Computed values

- La2H2Te2SeS [Pm]: DFT (PBEsol) (remark: doubtful: the cell and its end members may not have kept one structure) excess enthalpy over a mechanical mixture of Pm LaHTeSe and Pm LaHTeS 16.74 meV/atom